Within HSE06@PBE, a two-dimensional crystal of Al2SeS is found to have a computed direct gap Eg,dir of 3.493 eV.

Within GGA-PBEsol, a two-dimensional crystal of Sn2Zr2SSe7 (uniaxial ΔL/L0 = +1.2% along the in-plane direction orthogonal to a shortest lattice vector) is found to have a work function Φ of 5.88 eV.

Within r²SCAN, AlAg3O3 in R32, rhombohedral (remark: doubtful: the average over energy may be far from the value at the Fermi level itself, and can even change the other way) is found to have a density of states within about 0.2 eV of the Fermi energy of 0.349 states/eV per atom.

Pt3Ni3Zr4Hf2Ge6 in P-4m2, tetragonal (sheared by +0.75% between the [100] and [001] axes) was studied in GGA-PBEsol, where its average nearest-neighbor distance equals 2.570 Å, its smallest first-neighbour distance of platinum equals 2.608 Å and its largest Pt–ligand distance in the first coordination shell equals 2.646 Å.